Calculated properties

1. pristine GaAs(110), C atom (bonded to 3 H and N; one of 8 alike) of intact adsorbed Hf(NMe2)4, surface concentration Γ = 0.74 nm⁻²: r²SCAN ΔSCF on r²SCAN+rVV10 geometries (remark: its lab check passed, but had no case like this) C 1s core-level binding energy (CLBE, from the surface's pre-adsorption vacuum level, aligned to one measured peak) 290.77 eV
2. Ti(0001) (clean surface), C atom (in C6H5CoO; bonded to H, 2 C and Co; one of 4 alike) of the adsorbed product of the step CoCp(CO)2 → Co(C5H5)(CO)* + CO*, surface concentration Γ = 0.84 nm⁻²: r²SCAN ΔSCF on r²SCAN+rVV10 geometries (remark: its lab check passed, but had no case like this; the product may have lower forms) C 1s BE (vs. EF, one-point calibration to experiment) 284.53 eV
3. Ag(111) (clean surface), C atom (in C2H5; bonded to 2 H and C, and to Ag of the surface) of the adsorbed product of the step ZnEt2 → ZnEt* + Et*, surface concentration Γ = 0.87 nm⁻²: RPBE ΔSCF on r²SCAN+rVV10 geometries (remark: its lab check passed, but had no case like this; the product may have lower forms) C 1s BE (vs. EF, one-point calibration to experiment) 282.80 eV
4. bare Cu(111), C atom (bonded to 3 H and C; one of 12 alike) of intact adsorbed Hf(OtBu)4, coverage 0.67 per nm²: RPBE ΔSCF on r²SCAN+rVV10 geometries (remark: its lab check passed, but had no case like this; a charge-transfer final state, so the main line may lie higher) C 1s BE (vs. EF, one-point calibration to experiment) 284.79 eV